Simulation summary

CdSnSeTe (11-20) in R3m (thickness t = 8.5 Å) was studied in PBEsol, where its average nearest-neighbor distance ⟨d<sub>NN</sub>⟩ equals 2.720 Å, its separation of the film's two opposite outermost atomic planes equals 7.291 Å and its minimum nearest-neighbour distance equals 2.663 Å.
Within PBEsol, Al<sub>2</sub>CTe (11-20) in R3m (thickness t = 5.4 Å) is found to have an average nearest-neighbor distance ⟨d<sub>NN</sub>⟩ of 2.095 Å, a separation of the film's two opposite outermost atomic planes of 4.521 Å and a minimum nearest-neighbour distance of 1.866 Å.
Within PBE, the (11-20) surface of RuCoNiGe6 in P3m1 (8.1 Å film) is found to have an average nearest-neighbor distance ⟨d<sub>NN</sub>⟩ of 2.416 Å, a separation of the film's two opposite outermost atomic planes of 6.417 Å and a minimum nearest-neighbour distance of 2.313 Å.
The (100) surface of SrLaBi in I4/mmm (4.9 Å film) was studied in PBE, where its average nearest-neighbor distance ⟨d<sub>NN</sub>⟩ equals 3.371 Å, its separation of the film's two opposite outermost atomic planes equals 3.525 Å and its minimum nearest-neighbour distance equals 3.361 Å.
A sheet of In2SeS in R3m (2 layers) was studied in PBE+D3(BJ), where its average nearest-neighbor distance ⟨d<sub>NN</sub>⟩ equals 2.593 Å, its vertical height h between the lowest and highest atoms equals 13.46 Å and its average spacing between adjacent layers equals 8.188 Å.
NaCl-type CdSe (001) (thickness t = 8.5 Å) was studied in PBEsol, where its average nearest-neighbor distance ⟨d<sub>NN</sub>⟩ equals 2.764 Å, its separation of the film's two opposite outermost atomic planes equals 5.707 Å and its minimum nearest-neighbour distance equals 2.715 Å.
ordered GaP<sub>0.2</sub>As<sub>0.8</sub> (11-20) in R3m (thickness t = 7.9 Å) was studied in PBEsol, where its average nearest-neighbor distance ⟨d<sub>NN</sub>⟩ equals 2.404 Å, its separation of the film's two opposite outermost atomic planes equals 6.570 Å and its minimum nearest-neighbour distance equals 2.322 Å.
Within PBEsol, ordered TaAs<sub>0.5</sub>P<sub>0.5</sub> (100) in Imm2 (thickness t = 6.7 Å) is found to have an average nearest-neighbor distance ⟨d<sub>NN</sub>⟩ of 2.478 Å, a separation of the film's two opposite outermost atomic planes of 5.363 Å and a minimum nearest-neighbour distance of 2.368 Å.
A freestanding sheet of SnSTe in P3m1 (2 monolayers) was studied in r2SCAN+D3(BJ), where its average nearest-neighbor distance ⟨d<sub>NN</sub>⟩ equals 2.727 Å, its vertical height h between the lowest and highest atoms equals 9.803 Å and its average spacing between adjacent layers equals 6.706 Å.
Pb<sub>4</sub>CdSTe<sub>4</sub> (11-20) in R3m (thickness t = 4.4 Å) was studied in r2SCAN, where its average nearest-neighbor distance ⟨d<sub>NN</sub>⟩ equals 2.887 Å, its separation of the film's two opposite outermost atomic planes equals 2.676 Å and its minimum nearest-neighbour distance equals 2.677 Å.
Within PBE, VMnB<sub>8</sub> (110) in P2/m (thickness t = 7.4 Å) (remark: doubtful) is found to have an average nearest-neighbor distance ⟨d<sub>NN</sub>⟩ of 1.768 Å, a separation of the film's two opposite outermost atomic planes of 5.752 Å and a minimum nearest-neighbour distance of 1.620 Å.
Within PBE, BeHg<sub>2</sub>Zn<sub>2</sub>Te<sub>5</sub> (11-20) in R3m (thickness t = 8.8 Å) is found to have an average nearest-neighbor distance ⟨d<sub>NN</sub>⟩ of 2.628 Å, a separation of the film's two opposite outermost atomic planes of 7.785 Å and a minimum nearest-neighbour distance of 2.391 Å.
The (110) surface of NbAs in I41md (8.5 Å film) was studied in LDA, where its average nearest-neighbor distance ⟨d<sub>NN</sub>⟩ equals 2.542 Å, its separation of the film's two opposite outermost atomic planes equals 7.503 Å and its minimum nearest-neighbour distance equals 2.458 Å.
Within PBEsol, TiTaCN (11-20) in R3m (thickness t = 4.6 Å) is found to have an average nearest-neighbor distance ⟨d<sub>NN</sub>⟩ of 2.085 Å, a separation of the film's two opposite outermost atomic planes of 3.179 Å and a minimum nearest-neighbour distance of 2.021 Å.
YPt<sub>2</sub>Si<sub>2</sub> (100) in P4/nmm (thickness t = 4.2 Å) was studied in PBE, where its average nearest-neighbor distance ⟨d<sub>NN</sub>⟩ equals 2.494 Å, its separation of the film's two opposite outermost atomic planes equals 2.550 Å and its minimum nearest-neighbour distance equals 2.373 Å.
AlTaO<sub>4</sub> (001) in P2/c (thickness t = 9.9 Å) was studied in PBE, where its average nearest-neighbor distance ⟨d<sub>NN</sub>⟩ equals 1.878 Å, its separation of the film's two opposite outermost atomic planes equals 9.037 Å and its minimum nearest-neighbour distance equals 1.838 Å.